Calculated properties

crystal & system & theory & remark & result \\
\hline
porous OSG (SiCOH) with CH3/Si = 2/3 (Si$_{27}$C$_{18}$O$_{45}$H$_{54}$ cell) & reaction Si-O + HBr → Si-Br + H-O of one molecule with one Si-O bond, for one representative 1.62 Å Si–O bond, attacked Si coordinated by 3 O and 1 C, leaving O by 2 Si, Si–O–Si angle 141° & transition-state theory on r2SCAN+rVV10 & not checked against measurements; the glass is a bond-switching model; rough, as the saddle's unstable mode wasn't resolved; no tunnelling or back reaction & common logarithm of the preexponential factor A in s⁻¹ (T = 25 °C, zero-point contribution included) 10.4; log10 of the first-order rate constant in s⁻¹ at 400 °C for a molecule adjacent to the bond 0.3; log₁₀ of the pseudo-first-order rate constant per bond in s⁻¹, in equilibrium with gas at 1 bar and 400 °C -4.4; common logarithm of the preexponential factor A in s⁻¹ (T = 400 °C, zero-point contribution included) 11.0; log10 of the first-order rate constant in s⁻¹ at 900 °C for a molecule adjacent to the bond 5.0; log₁₀ of the pseudo-first-order rate constant per bond in s⁻¹, in equilibrium with gas at 1 bar and 900 °C -0.4 \\
fluorinated silica glass (SiOF) at 7 at.% F (simulated as Si$_{36}$F$_8$O$_{68}$) & reaction Si-F + H2O → Si-OH + HF of one molecule with one Si-F bond, at one 1.59 Å Si–F bond selected for a low transition-state energy, attacked Si coordinated by 1 F and 3 O, leaving F by 1 Si & transition-state theory on r2SCAN+rVV10 & not checked against measurements; the glass is a bond-switching model; no tunnelling or back reaction & common logarithm of the preexponential factor A in s⁻¹ (T = 900 °C, zero-point contribution included) 11.5 \\
amorphous Si$_{30}$B$_8$O$_{72}$ (borosilicate glass, 4 B : 15 Si) & reaction B-O + HF → B-F + H-O of one molecule with one B-O bond, single site chosen for a low-energy product: bond length 1.38 Å, B under attack with 3 O neighbors, departing O with 2 B neighbors and a bond angle of 130° & transition-state theory on r2SCAN+rVV10 & not checked against measurements; the glass is a bond-switching model; no tunnelling or back reaction & common logarithm of the preexponential factor A in s⁻¹ (T = 900 °C, zero-point contribution included) 12.7 \\
amorphous Si3N4 & reaction Si-N + H2 → Si-H + H-N of one molecule with one Si-N bond, at one 1.74 Å bond picked as typical, with the attacked Si bonded to 4 N, and the leaving N to 3 Si at angles of 109° and 130° to the bond & transition-state theory on r2SCAN+rVV10 & not checked against measurements; a learned potential made the glass; the attacked bond doesn't fully break; no tunnelling or back reaction & common logarithm of the preexponential factor A in s⁻¹ (T = 25 °C, zero-point contribution included) 13.3; log10 of the first-order rate constant in s⁻¹ at 400 °C for a molecule adjacent to the bond 1.6; log₁₀ of the pseudo-first-order rate constant per bond in s⁻¹, in equilibrium with gas at 1 bar and 400 °C -10.4; common logarithm of the preexponential factor A in s⁻¹ (T = 400 °C, zero-point contribution included) 12.8; log10 of the first-order rate constant in s⁻¹ at 900 °C for a molecule adjacent to the bond 6.1; log₁₀ of the pseudo-first-order rate constant per bond in s⁻¹, in equilibrium with gas at 1 bar and 900 °C -3.2 \\
amorphous SiC:H dielectric whose H atomic fraction is 42% (represented by Si$_{40}$C$_{44}$H$_{60}$) & reaction Si-H + H2 → Si-H + H2 of one molecule with one Si-H bond, at one 1.49 Å Si–H bond selected for a low transition-state energy, attacked Si coordinated by 1 H and 3 C, leaving H by 1 Si & transition-state theory on r2SCAN+rVV10 & not checked against measurements; the glass is a bond-switching model; other bonds change too; no tunnelling or back reaction & common logarithm of the preexponential factor A in s⁻¹ (T = 900 °C, zero-point contribution included) 11.6 \\
borophosphosilicate glass (BPSG) with 3 B and 2 P atoms per 14 Si atoms (Si$_{28}$B$_6$P$_4$O$_{75}$ cell) & reaction B-O + H2O → B-OH + H-O of one molecule with one B-O bond, attack on B in one BO3 unit, breaking a representative 1.37 Å bond to the O that bridges 1 B and 1 Si at 138° & transition-state theory on r2SCAN+rVV10 & not checked against measurements; the glass is a bond-switching model; no tunnelling or back reaction & common logarithm of the preexponential factor A in s⁻¹ (T = 900 °C, zero-point contribution included) 12.4 \\
non-crystalline Si$_2$N$_2$O & reaction Si-N + H2 → Si-H + H-N of one molecule with one Si-N bond, one typical 1.69 Å Si–N bond, bonded neighbours: 1 O and 3 N for the target Si, 3 Si for the outgoing N, whose back-bonds lie at 90° and 156° to the bond & transition-state theory on r2SCAN+rVV10 & not checked against measurements; a learned potential made the glass; the attacked bond doesn't fully break; no tunnelling or back reaction & common logarithm of the preexponential factor A in s⁻¹ (T = 25 °C, zero-point contribution included) 12.8; log10 of the first-order rate constant in s⁻¹ at 400 °C for a molecule adjacent to the bond -6.2; log₁₀ of the pseudo-first-order rate constant per bond in s⁻¹, in equilibrium with gas at 1 bar and 400 °C -15.0; common logarithm of the preexponential factor A in s⁻¹ (T = 400 °C, zero-point contribution included) 12.4; log10 of the first-order rate constant in s⁻¹ at 900 °C for a molecule adjacent to the bond 1.5; log₁₀ of the pseudo-first-order rate constant per bond in s⁻¹, in equilibrium with gas at 1 bar and 900 °C -5.9 \\
PSG with a 1:8 P:Si atomic ratio (modeled as Si$_{32}$P$_4$O$_{74}$) & reaction P-O + HF → P-F + H-O of one molecule with one P-O bond, attack on P in one PO4 unit, breaking a representative 1.56 Å bond to the O that bridges 1 P and 1 Si at 143° & transition-state theory on r2SCAN+rVV10 & not checked against measurements; the glass is a bond-switching model; other bonds change too; the highest of 3 saddles; the H passes by way of another atom; a higher saddle may lie on the way; no tunnelling or back reaction & common logarithm of the preexponential factor A in s⁻¹ (T = 25 °C, zero-point contribution included) 12.2; log10 of the first-order rate constant in s⁻¹ at 400 °C for a molecule adjacent to the bond 0.8; log₁₀ of the pseudo-first-order rate constant per bond in s⁻¹, in equilibrium with gas at 1 bar and 400 °C -1.4; common logarithm of the preexponential factor A in s⁻¹ (T = 400 °C, zero-point contribution included) 11.9; log10 of the first-order rate constant in s⁻¹ at 900 °C for a molecule adjacent to the bond 5.4; log₁₀ of the pseudo-first-order rate constant per bond in s⁻¹, in equilibrium with gas at 1 bar and 900 °C 1.4 \\